rock-salt GeC [Fm-3m]; LDA; density of states within about 0.2 eV of the Fermi level: 0.423 states/eV per atom; mean Fermi velocity: 6.923 10⁵ m/s
SnZr2WTe8 [P3m1]; rev-vdW-DF2; formation energy: -0.39 eV/atom
Sn [Pm-3m, cubic]; GGA-PBEsol (remark: doubtful); density: 7.059 g/cm³; mean distance to the nearest neighbour: 3.034 Å; mean distance from the Sn site to its 6 nearest neighbours: 3.034 Å; vs experimental value: Sn (phase not stated): density = 7.3 g/cm³ (293 K, higher of two allotrope values)
LaYAl2O6 [Imm2]; revTPSS; mean electron effective mass: 0.72 m_e
Na2GaAlO4 [C2/m]; rSCAN; volume: 9.8 Å³/atom
HfSi2O6 [C222]; vdW-DF-cx (remark: doubtful); hole mass (harmonic mean over directions): 1.918 m_e
SrCd3O4 [Pm-3m]; GGA-PBE; bulk modulus: 110 GPa
La2O6PbSn [R-3, rhombohedral], +1% (0001) biaxial strain; GGA-PBEsol; strain normal to the (0001) plane: -0.695 %